Computed values

α-Al2O3 [R-3c], Zr on Al's site, charge -1, spin 1, about C3 symmetry, nucleus: Al with 6 O at 1.82 to 2.01 Å, 3.45 Å from the atom with the most spin, mean of 3 alike | PBEsol on HSE06 geometries (remark: the isotropic part lacks core polarization) | isotropic component of the aluminum-27 hyperfine interaction: 11.4 MHz | ²⁷Al anisotropic hyperfine constant b (A∥ = a + 2b): 0.62 MHz